Computed values

1. Al diffusion along the Σ7 (21-30)[0001] symmetric tilt grain boundary in hcp Ru: RPBE (remark: the same calculation in r2SCAN missed its lab check) Al_Ru–V_Ru pair migration barrier along [4$\bar{5}$10] 2.39 eV, barrier to aluminum migration by an interstitial or interstitialcy mechanism along [0001] 0.99 eV